Simulation summary

a Si-centred dangling bond with O₂Si back-bonds near the interface of SiO2 on Si(001), model #2 (0.9 Å into the amorphous SiO2 from interface 1, total charge 0, reaction: Si-H + H2O → Si-OH + H2) was studied in r2SCAN+rVV10 (remark: one path at one site in one model; the products have a lower arrangement; not checked against measurements), where its relative energy of the final state (zero = neutral passivated site alone + H2O gas) equals -0.41 eV. Within HISS, a Si dangling bond (backed by three Si, a model of the Pb1 centre) near the interface of Si4O5N2 on Si(001) (1.0 Å into the Si from interface 2, total charge 0, reaction: Si-H + H2O → Si-OH + H2) (remark: one path at one site in one model; the bonds that change differ from those named; the products have a lower arrangement; not checked against measurements) is found to have a relative energy of the final state (zero = neutral passivated site alone + H2O gas) of 0.59 eV.